1. ErPtSb [F-43m]: LDA density of states within about 0.2 eV of the Fermi level 5.141 states/eV per atom, mean Fermi velocity 0.358 10⁵ m/s, spin polarisation near the Fermi level -96.00 %, largest spin moment on one atom 2.723 μB
2. NiCoIr$_{10}$ [I4/mmm, tetragonal]: PBEsol bulk modulus 352 GPa